{"compound": "Al2Ga3InN6", "space_group": "Pm", "method": "HSE06@PBE", "theoretical band gap [eV]": 2.67}